r²SCAN run on niobium (Nb) in Im-3m, tensile loading in the [110] direction, uniaxial stress state (remark: the structure may change to another form before the highest stress; past the first instability in r2SCAN) finished: length of the most stretched Nb–Nb bond at 30% tensile strain = 3.411 Å, length of the most stretched Nb–Nb bond at 32.5% tensile strain = 3.460 Å, length of the most stretched Nb–Nb bond at 35% tensile strain = 3.509 Å, length of the most stretched Nb–Nb bond at 37.5% tensile strain = 3.559 Å, length of the most stretched Nb–Nb bond at 40% tensile strain = 3.610 Å, length of the most stretched Nb–Nb bond at 42.5% tensile strain = 3.661 Å